- CrW$_{4}$NbTiTa (space group R$\bar{3}$m), ordered R$\bar{3}$m structure with 100% unlike-atom pairs: r2SCAN+rVV10 D(E) averaged from about 0.4 eV below to about 0.4 eV above E$_{F}$ 0.829 states/eV per atom, energy relative to the R3m ordering -0.302 meV per atom
- NbTaCuSb$_{3}$ (space group I2$_{1}$2$_{1}$2$_{1}$): DFT (PBEsol) D(E) averaged from about 0.4 eV below to about 0.4 eV above E$_{F}$ 0.546 states/eV per atom
- Hg$_{4}$Sn$_{4}$Te$_{3}$Se$_{5}$ (space group Cmm2): TASK D(E) averaged from about 0.4 eV below to about 0.4 eV above E$_{F}$ 0.139 states/eV per atom
- Sn$_{4}$ZnAlIn$_{4}$Mg$_{2}$ (space group I222): hybrid DFT (HSE06) (remark: doubtful) D(E) averaged from about 0.4 eV below to about 0.4 eV above E$_{F}$ 0.310 states/eV per atom
- Cu$_{7}$YO$_{12}$ (space group Im$\bar{3}$): hybrid DFT (HSE06) D(E) averaged from about 0.4 eV below to about 0.4 eV above E$_{F}$ 0.210 states/eV per atom
- Zn$_{8}$Ag$_{2}$AuCu$_{3}$ (space group Pm): r2SCAN+rVV10 (remark: doubtful: the cell's symmetry or starting geometry may have kept it from a lower structure) D(E) averaged from about 0.4 eV below to about 0.4 eV above E$_{F}$ 0.232 states/eV per atom
- Pt$_{2}$SnNbS$_{8}$ (space group C2/m): rVV10 D(E) averaged from about 0.4 eV below to about 0.4 eV above E$_{F}$ 0.243 states/eV per atom
- Ru6Al5Ga3 (space group Pm), on the lattice of Co6Al5Ga3: hybrid DFT (HSE06) D(E) averaged from about 0.4 eV below to about 0.4 eV above E$_{F}$ 0.279 states/eV per atom